Calculated properties

According to r2SCAN meta-GGA, a Ga atom (bonded to 5 O; 3.58 Å from the defect) at an O vacancy (charge 0; the missing O was bonded to 3 Ga; nearest metals Ga at 1.5 Å, Ga at 1.6 Å, Ga at 2.1 Å, Ga at 3.6 Å and Ga at 3.7 Å) in amorphous Ga-Zn oxide (Ga:Zn = 5:1) (remark: not checked against measurements; a learned potential made the glass; with the core hole its sign may differ) has a ΔEB(Ga 1s, initial state) with respect to the pristine-film Ga average of 0.08 eV and an initial-state Ga 1s core-level binding energy shift relative to the same atom in the defect-free structure of 0.05 eV.
According to r2SCAN meta-GGA, a Ga atom (bonded to 4 O; 2.48 Å from the defect) at an O vacancy holding one H (charge +1; as H on metal; the missing O was bonded to 3 Ga; nearest metals Ga at 1.8 Å, Ga at 2.0 Å, Ga at 2.5 Å, Ga at 3.4 Å and In at 3.6 Å) in amorphous indium gallium zinc oxide with an atomic ratio of In:Ga:Zn = 1:4:1 (remark: not checked against measurements; a learned potential made the glass; without the cell's charged background, about 0.2 eV higher per unit of positive charge; with the core hole its sign may differ) has a ΔEB(Ga 1s, initial state) with respect to the pristine-film Ga average of 0.17 eV and an initial-state Ga 1s core-level binding energy shift relative to the same atom in the defect-free structure of 0.32 eV.
At the r2SCAN meta-GGA level, a Ga atom (neighbours O at 1.80, 1.86 and 1.89 Å; H at 1.61 Å; nearest metal Zn at 2.52 Å; 1.61 Å from the defect) at an O vacancy holding one H (charge +1; as H on metal; the missing O was bonded to 2 Ga and 1 Zn; nearest metals Ga at 2.1 Å, Zn at 2.3 Å, Ga at 2.4 Å, Ga at 3.0 Å and Zn at 3.2 Å) in Ga-Zn-O in the amorphous phase (Ga:Zn at. ratio 1:2) (remark: not checked against measurements; a learned potential made the glass; includes a lasting rearrangement of the glass; without the cell's charged background, about 0.2 eV higher per unit of positive charge; with the core hole its sign may differ) shows a ΔEB(Ga 1s, initial state) with respect to the pristine-film Ga average of 0.29 eV and an initial-state Ga 1s core-level binding energy shift relative to the same atom in the defect-free structure of 0.39 eV.
According to r2SCAN meta-GGA, a Ga atom (bonded to 4 O; to 5 O without the defect; 3.81 Å from the defect) at an O vacancy (charge 0; the missing O was bonded to 4 Zn; nearest metals Zn at 1.8 Å, Zn at 1.8 Å, Zn at 1.9 Å, Zn at 3.0 Å and Ga at 3.3 Å) in amorphous Ga-Zn oxide (Ga:Zn = 1:1) (remark: not checked against measurements; a learned potential made the glass; with the core hole its sign may differ) has a ΔEB(Ga 1s, initial state) with respect to the pristine-film Ga average of 0.02 eV and an initial-state Ga 1s core-level binding energy shift relative to the same atom in the defect-free structure of 0.16 eV.
At the r2SCAN meta-GGA level, a Ga atom (bonded to 5 O; 3.99 Å from the defect) at interstitial H (charge +1; as a hydroxyl; nearest metals Ga at 2.3 Å, In at 2.4 Å, Ga at 2.5 Å, In at 2.7 Å and Ga at 2.8 Å) in In-Ga-O in the amorphous phase (In:Ga at. ratio 1:5) (remark: not checked against measurements; a learned potential made the glass; without the cell's charged background, about 0.2 eV higher per unit of positive charge; with the core hole its sign may differ) shows a ΔEB(Ga 1s, initial state) with respect to the pristine-film Ga average of 0.37 eV and an initial-state Ga 1s core-level binding energy shift relative to the same atom in the defect-free structure of 0.06 eV.
According to r2SCAN meta-GGA, a Ga atom (bonded to 4 O; 1.91 Å from the defect) at an O vacancy (charge +2; the missing O was bonded to 2 Ga; nearest metals Ga at 1.9 Å, Ga at 2.7 Å, Ga at 2.8 Å, In at 2.8 Å and Ga at 3.1 Å) in In-Ga-O in the amorphous phase (In:Ga at. ratio 1:2) (remark: not checked against measurements; a learned potential made the glass; without the cell's charged background, about 0.2 eV higher per unit of positive charge; with the core hole its sign may differ) has a ΔEB(Ga 1s, initial state) with respect to the pristine-film Ga average of -0.34 eV and an initial-state Ga 1s core-level binding energy shift relative to the same atom in the defect-free structure of 0.10 eV.
At the r2SCAN meta-GGA level, a Ga atom (bonded to 4 O; 2.30 Å from the defect) at interstitial H (charge -1; as a hydroxyl; nearest metals Ga at 2.3 Å, Zn at 2.6 Å, Ga at 2.6 Å, In at 2.8 Å and In at 2.8 Å) in amorphous indium gallium zinc oxide with an atomic ratio of In:Ga:Zn = 2:1:3 (remark: not checked against measurements; a learned potential made the glass; metals trap two of the electrons, and in HSE06 such forms are almost never as stable as charge +1; includes a lasting rearrangement of the glass; without the cell's charged background, about 0.2 eV higher per unit of positive charge; with the core hole its sign may differ) shows a ΔEB(Ga 1s, initial state) with respect to the pristine-film Ga average of -0.15 eV and an initial-state Ga 1s core-level binding energy shift relative to the same atom in the defect-free structure of 0.01 eV.
According to r2SCAN meta-GGA, a Ga atom (bonded to 5 O; 3.93 Å from the defect) at an O vacancy (charge 0; the missing O was bonded to 1 In, 2 Ga and 1 Zn; nearest metals In at 1.6 Å, Ga at 1.7 Å, Ga at 2.3 Å, Zn at 2.8 Å and Ga at 3.4 Å) in amorphous In-Ga-Zn oxide (In:Ga:Zn = 2:3:1) (remark: not checked against measurements; a learned potential made the glass; with the core hole its sign may differ) has a ΔEB(Ga 1s, initial state) with respect to the pristine-film Ga average of -0.45 eV and an initial-state Ga 1s core-level binding energy shift relative to the same atom in the defect-free structure of 0.07 eV.